Simulation summary

When a Ge-on-Bi substitution (Ge_Bi) in rhombohedral Bi2Se3 (atoms exchanged with reservoirs of the pure elements) is calculated with rev-vdW-DF2 with HSE06 band edges (remark: not checked against measurements), the defect formation energy with EF halfway between the VBM and CBM is 0.56 eV and the most stable charge state with the Fermi level at midgap is -1 e.

We ran HSE06 hybrid DFT on a Sr-on-Al substitution (Sr_Al) in InAl3As4 [P-43m] (ordered structure, atoms exchanged with the bulk elements) (remark: not checked against measurements) and found that its defect formation energy with EF halfway between the VBM and CBM is 0.87 eV, its most stable charge state with the Fermi level at midgap is -1 e, its formation energy (charge 0, Fermi level at VBM) is 1.49 eV and its formation energy (charge -1, Fermi level at VBM) is 1.95 eV.

We ran rev-vdW-DF2 with HSE06 band edges on interstitial B (B_i) in luzonite Ga3AlAs4 [P-43m] (ordered structure, atoms exchanged with the bulk elements) (remark: a lower state may be missing; not checked against measurements) and found that its defect formation energy with EF halfway between the VBM and CBM is 3.90 eV and its most stable charge state with the Fermi level at midgap is 1 e.

We ran rev-vdW-DF2 with HSE06 band edges on a Ca-on-Zr substitution (Ca_Zr) in HfZrO4 [Cmmm] (atoms exchanged with reservoirs of the pure elements) (remark: not checked against measurements) and found that its defect formation energy with EF halfway between the VBM and CBM is 2.86 eV and its most stable charge state with the Fermi level at midgap is -2 e.

When interstitial Mn in As2Se3 [C2/m] (with the pure elements as reservoirs) is calculated with HSE06 hybrid DFT (remark: a lower state may be missing; a hybrid suits this metal reservoir poorly; not checked against measurements), the defect formation energy with EF halfway between the VBM and CBM is -1.38 eV, the most stable charge state with the Fermi level at midgap is 2 e, the formation energy (charge +2, Fermi level at VBM) is -2.40 eV and the formation energy (charge -1, Fermi level at VBM) is 0.21 eV.

We ran r²SCAN with HSE06 band edges on Ce on Ti's site in tetragonal PbTiO3 [P4mm] (with the pure elements as reservoirs) (remark: not checked against measurements) and found that its defect formation energy with EF halfway between the VBM and CBM is 0.45 eV and its most stable charge state with the Fermi level at midgap is 0.00 e.

We ran rev-vdW-DF2 with HSE06 band edges on a P-on-Sn substitution (P_Sn) in Zn2SnO4 [P4_122] (atoms exchanged with reservoirs of the pure elements) (remark: not checked against measurements) and found that its defect formation energy with EF halfway between the VBM and CBM is -1.20 eV and its most stable charge state with the Fermi level at midgap is 1 e.

We ran HSE06 hybrid DFT on Be on Ti's site in rhombohedral BaTiO3 [R3m] (with the pure elements as reservoirs) (remark: a hybrid suits this metal reservoir poorly; not checked against measurements) and found that its defect formation energy with EF halfway between the VBM and CBM is 5.12 eV, its most stable charge state with the Fermi level at midgap is -2 e and its formation energy (charge -2, Fermi level at VBM) is 9.28 eV.

When a Co-on-Cd substitution (Co_Cd) in CdTe (atoms exchanged with reservoirs of the pure elements) is calculated with HSE06 hybrid DFT (remark: a hybrid suits this metal reservoir poorly; not checked against measurements), the defect formation energy with EF halfway between the VBM and CBM is 0.22 eV, the most stable charge state with the Fermi level at midgap is 0.00 e and the formation energy (charge 0, Fermi level at VBM) is 0.22 eV.

When a Si-on-Bi substitution (Si_Bi) in ferroelectric SrBi2Ta2O9 (atoms exchanged with reservoirs of the pure elements) is calculated with rev-vdW-DF2 with HSE06 band edges (remark: not checked against measurements), the defect formation energy with EF halfway between the VBM and CBM is -2.88 eV and the most stable charge state with the Fermi level at midgap is 1 e.

When In on Ge's site in alpha-GeSe [Pnma] (with the pure elements as reservoirs) is calculated with HSE06 hybrid DFT (remark: not checked against measurements), the defect formation energy with EF halfway between the VBM and CBM is -0.21 eV.

We ran rev-vdW-DF2 with HSE06 band edges on N on S's site in Zn4SeS3 [P-43m] (an ordered alloy, with the pure elements as reservoirs) (remark: not checked against measurements) and found that its defect formation energy with EF halfway between the VBM and CBM is 2.20 eV and its most stable charge state with the Fermi level at midgap is -1 e.

When a Mn-on-B substitution (Mn_B) in Al7BN8 [Cm] (ordered structure, atoms exchanged with the bulk elements) is calculated with r²SCAN with HSE06 band edges (remark: not checked against measurements), the defect formation energy with EF halfway between the VBM and CBM is -0.13 eV and the most stable charge state with the Fermi level at midgap is -1 e.

When interstitial K (K_i) in FeSi-type RuSi (atoms exchanged with reservoirs of the pure elements) is calculated with r²SCAN with HSE06 band edges (remark: an unsure finite-size correction; a lower state may be missing; the guest may have taken a host atom's site; not checked against measurements), the defect formation energy with EF halfway between the VBM and CBM is 11.15 eV and the most stable charge state with the Fermi level at midgap is 1 e.

We ran rev-vdW-DF2 with HSE06 band edges on a Nb-on-Mg substitution (Nb_Mg) in MgZnSe2 [P-4m2] (ordered structure, atoms exchanged with the bulk elements) (remark: not checked against measurements) and found that its defect formation energy with EF halfway between the VBM and CBM is 2.96 eV and its most stable charge state with the Fermi level at midgap is 1 e.

We ran HSE06 hybrid DFT on a Zn-on-In substitution (Zn_In) in InAl3P4 [P-43m] (ordered structure, atoms exchanged with the bulk elements) (remark: not checked against measurements) and found that its defect formation energy with EF halfway between the VBM and CBM is 0.23 eV, its most stable charge state with the Fermi level at midgap is -1 e, its formation energy (charge 0, Fermi level at VBM) is 1.14 eV and its formation energy (charge -1, Fermi level at VBM) is 1.43 eV.

We ran rev-vdW-DF2 with HSE06 band edges on an Ag-on-Pb substitution (Ag_Pb) in galena (PbS) (atoms exchanged with reservoirs of the pure elements) (remark: not checked against measurements) and found that its defect formation energy with EF halfway between the VBM and CBM is 1.09 eV and its most stable charge state with the Fermi level at midgap is -1 e.

We ran r²SCAN+rVV10 with HSE06 band edges on As on Te's site in Bi3SbTe6 [R-3m] (an ordered alloy, on the 6c site with 3 Bi neighbours at a mean 3.07 Å, with the pure elements as reservoirs) (remark: not checked against measurements) and found that its defect formation energy with EF halfway between the VBM and CBM is 0.70 eV and its most stable charge state with the Fermi level at midgap is -1 e.